PbSnZr2O6 (space group P4/mmm) was studied in revPBE, where its calculated band-gap energy equals 2.1 eV.
Ta10Ge3Si3 (space group Fmm2) ([100] axis strained uniaxially by -1%) was studied in DFT (r2SCAN), where its calculated band-gap energy equals 0.0 eV.
Within RPBE, RbO4I (space group F-43m) is found to have a calculated band-gap energy of 2.0 eV.
Within PET-OMat-S (machine-learned potential), Ag3Cu3Sn2 (space group Amm2) ((001) biaxial strain, ε = +0.8%) is found to have an E_strain of 0.525 meV/atom and a half-trace of the in-plane stress tensor (compression negative) of 0.580 GPa.
Within GW (G₀W₀@PBE), CdI2-type magnesium bromide (space group P-3m1) ((0001) biaxial strain, ε = -1%) is found to have a calculated E_g (direct) of 6.541 eV. When unstrained MgBr2 (P-3m1) is measured, the band gap is 8.2 eV.
Within GFN1-xTB (tight binding), SiGe3 (space group P3m1) ((0001) biaxial strain, ε = -1.5%) (remark: doubtful: the gap is so narrow that the bands may be crossed or inverted) is found to have a calculated band-gap energy of 0.1 eV.
Within DFT-PBEsol, Rb4HgP2 (space group R-3m) (fixed K4HgP2 cell) is found to have a calculated E_g (direct) of 1.206 eV.
CdGaAlSe4 (space group I-4) was studied in r2SCAN+D4 (remark: doubtful: it includes the strain energy of another functional's geometry), where its formation energy per atom equals -0.8 eV atom⁻¹.
21R-silicon carbide was studied in revPBE+D3(BJ), where its calculated band-gap energy equals 2.0 eV. In experiments on SiC (R3m), the band gap is 2.86 eV (21R, exciton energy gap, at 4.2 or 6 K).
Within PW91, Fe2CoPt3Ni2 (space group Pmmm) is found to have a net magnetic moment μ of 1.3 μ_B/atom.
BST50 (space group P4/mmm) ([110]–[001] shear strain: +6.75%) was studied in MACE-MPA-0 (machine-learned potential), where its E_strain equals 20.64 meV/atom and its stress in shear equals 7.741 GPa.
Within DFT-PBEsol, TaNbCN (space group P3m1) is found to have a unit-cell parameter a of 3.239 Å, a c lattice constant of 5.857 Å, a mass density of 9.359 g/cm^3, an average nearest-neighbor distance ⟨d_NN⟩ of 2.031 Å, a d_min(N–first shell) of 2.038 Å and a first-shell N bond distance (max.) of 2.070 Å.
Within r2SCAN+D3(BJ), Al3P2As (space group P3m1) is found to have a conduction-band effective mass of 0.32 mₑ.
Within DFT-PBE, TaMo7N8 (space group P3m1) is found to have a cell volume per atom of 10 Å3/atom.
Within PBE+D3, In3GaSbAs3 (space group Pm) ((001) biaxial strain, ε = -2.25%) is found to have an E_strain of 9.144 meV/atom and a half-trace of the in-plane stress tensor (compression negative) of -2.248 GPa.
CsYHgSe3 (space group Cmcm) was studied in DFT (LDA), where its conduction-band effective mass equals 0.20 mₑ.